Computed values

formula	symmetry	system	theory	μ(Rh) [μ_B]	relaxation volume ΔV_rel [Å³]	d_min(Rh-Ti) [Å]	d_min(Rh-Si) [Å]
Ti5Si3	P63/mcm	Si-site Rh	r²SCAN	0	1.9	2.62	2.88